First-principles data

Formula & Space group & Case & Method & Result \\
\hline
ordered CdS0.75Se0.25 & C2/m, No. 12 & (010)-oriented surface, 5.8 Å film & DFT-PBEsol & electron work function 4.99 eV \\
Al2Hf3 & P42/mnm, No. 136 & (100)-oriented surface, 3.7 Å film & HISS & computed energy gap 0.00 eV \\